Compound & Symmetry & Case & Method & Result \\
\hline
okayamalite (Ca$_2$SiB$_2$O$_7$) & - & - & r²SCAN & G 94 GPa; E 235 GPa \\
Ni$_6$GeSi$_2$ & P-62m, No. 189 & (30-32) slab, ISPIN = 1 & r²SCAN & WF 4.79 eV \\
Mn$_3$Ir & P6$_3$/mmc, No. 194 & (10-13) slab & r²SCAN & surface energy per unit area 1.97 J m-2 \\
W$_2$ReSi$_6$ & C2/m, No. 12 & - & r²SCAN & G 181 GPa; E 432 GPa \\